At the PET-OMat-S (machine-learned potential) level, TaMo6 in R-3 shows an elastic stiffness coefficient c44 of 117.2 GPa, a VRH Poisson's ratio of 0.314, a polycrystalline longitudinal elastic wave velocity v_l of 5.829 km s⁻¹, a S-wave velocity of the polycrystalline material of 3.036 km s⁻¹ and a θ_D^el of 400.5 K. At the PET-OMat-S (machine-learned potential) level, Sc4IrCu2In in R-3m shows an elastic stiffness coefficient c44 of 35.62 GPa, a VRH Poisson's ratio of 0.320, a polycrystalline longitudinal elastic wave velocity v_l of 4.607 km s⁻¹, a S-wave velocity of the polycrystalline material of 2.371 km s⁻¹ and a θ_D^el of 298.8 K. According to PET-OMat-S (machine-learned potential), Ti5Ru4Ga in No. 123 has an elastic stiffness coefficient c44 of 85.55 GPa, a VRH Poisson's ratio of 0.293, a polycrystalline longitudinal elastic wave velocity v_l of 6.077 km s⁻¹, a S-wave velocity of the polycrystalline material of 3.290 km s⁻¹ and a θ_D^el of 444.7 K. According to SevenNet-l3i5 (machine-learned potential), Hf2NbAg in No. 123 (remark: doubtful: it relaxed to a cell whose proportions differ from the given one's by over 8%) has an elastic stiffness coefficient c44 of 48.67 GPa and a VRH Poisson's ratio of 0.419. According to MACE-MPA-0+D3(BJ) (machine-learned potential), Lu6IrO12 in No. 148 has an elastic stiffness coefficient c44 of 76.25 GPa, a highest Γ-point phonon frequency of the simulation cell of 645.9 cm⁻¹, a VRH Poisson's ratio of 0.315, a polycrystalline longitudinal elastic wave velocity v_l of 4.989 km s⁻¹, a S-wave velocity of the polycrystalline material of 2.594 km s⁻¹ and a θ_D^el of 371.3 K. According to PET-OMat-S (machine-learned potential), Fe4Ir7Ni in No. 164 has an elastic stiffness coefficient c44 of 136.9 GPa and a VRH Poisson's ratio of 0.113. At the EAM (force field) level, CoPdNi in P3m1 shows an elastic stiffness coefficient c44 of 45.14 GPa and a VRH Poisson's ratio of 0.347. At the PET-MAD-S 1.6 (machine-learned potential) level, RuPdSi4 in No. 166 shows an elastic stiffness coefficient c44 of 10.41 GPa and a VRH Poisson's ratio of 0.451. According to PET-MAD-S 1.6 (machine-learned potential), LiSrZnF6 in No. 149 has an elastic stiffness coefficient c44 of 38.13 GPa, a VRH Poisson's ratio of 0.303, a polycrystalline longitudinal elastic wave velocity v_l of 4.922 km s⁻¹, a S-wave velocity of the polycrystalline material of 2.618 km s⁻¹ and a θ_D^el of 366.9 K. At the PET-MAD-S 1.6 (machine-learned potential) level, Nb3V4Sn2 in No. 164 shows an elastic stiffness coefficient c44 of 39.97 GPa, a VRH Poisson's ratio of 0.332, a polycrystalline longitudinal elastic wave velocity v_l of 5.156 km s⁻¹, a S-wave velocity of the polycrystalline material of 2.583 km s⁻¹ and a θ_D^el of 338.9 K. According to PET-OMat-S (machine-learned potential), Ca2Pd in No. 189 has an elastic stiffness coefficient c44 of 22.95 GPa, a VRH Poisson's ratio of 0.323, a polycrystalline longitudinal elastic wave velocity v_l of 3.868 km s⁻¹, a S-wave velocity of the polycrystalline material of 1.979 km s⁻¹ and a θ_D^el of 218.6 K. According to MACE-MPA-0 (machine-learned potential), HfCo2Ga5 in I4/mmm has an elastic stiffness coefficient c44 of 62.95 GPa, a VRH Poisson's ratio of 0.294, a polycrystalline longitudinal elastic wave velocity v_l of 4.684 km s⁻¹, a S-wave velocity of the polycrystalline material of 2.530 km s⁻¹ and a θ_D^el of 343.6 K.